{"compound": "the reaction Rh(Cp)* → Rh(cyclo[CCHCHCHCH])* + H* on Si-terminated MnP-type RhSi(011) (axes b < a < c)", "method": "r²SCAN+rVV10//rev-vdW-DF2", "remark": "this method puts whole depositions too far uphill", "energy of reaction with all species adsorbed separately [eV]": 0.38}
{"compound": "amorphous Al₂O₃ with 7.2 OH/nm²", "system": "reaction O-H* + MoCl5 → O-MoCl4* + HCl at a full inhibitor layer of methanesulfonic acid (bound by MeSO3H + OH* → CH3SO3* + H2O; 3.6 per nm²), slab cell with a surface area of 1.11 nm²", "method": "rev-vdW-DF2//r²SCAN+rVV10", "remark": "not checked against measurements; a surface atom is drawn up, over an unknown barrier; one patch of a glass that a learned potential made; other bonds change too; the slab has a lower form", "ΔE_rxn (separated reactants → adsorbed products) [eV]": 0.07, "reaction energy between isolated reactants and isolated products [eV]": -0.59}